Simulation summary

compound, space group, theory, In-site bond length averaged over the 4 nearest neighbours [angstrom]
InAl3As2P2, #6, r2SCAN meta-GGA, 2.560